Calculated properties

[r2SCAN+rVV10] individual Cd atom on a free-standing 1H-WSe2 membrane with a defect cut from its upper face by removing one W and three Se atoms bonded to it, where it lands from below (remark: this method missed its lab check): out-of-plane position relative to the sheet center plane = -1.93 angstrom
[r2SCAN+rVV10] lone yttrium adatom on suspended monolayer 1H-MoSe2 with one oxygen dopant replacing an Se atom of the upper face, at its deepest site: out-of-plane position relative to the sheet center plane = 2.58 angstrom, Bader charge of Y = 1.78 e, Hirshfeld-partitioned spin magnetization on Y = 0.02 Bohr magnetons, M_tot = 1 Bohr magnetons, nearest-neighbour Y–O distance = 2.13 angstrom, nearest-neighbour Y–Se distance = 2.62 angstrom
[r2SCAN+rVV10] one Ru atom on free-standing monolayer 1T-SnS2 with one S vacancy in the upper face, at its deepest site (remark: a lower state that displaces an atom of the sheet isn't counted): out-of-plane position relative to the sheet center plane = -0.93 angstrom, Bader charge of Ru = 0.21 e, Hirshfeld-partitioned spin magnetization on Ru = 0.94 Bohr magnetons, M_tot = 2 Bohr magnetons
[r2SCAN+rVV10] one lead atom on an unsupported 1H-WSe2 monolayer with two neighbouring selenium vacancies on the upper side, where it lands from above (remark: this method missed its lab check): out-of-plane position relative to the sheet center plane = 2.42 angstrom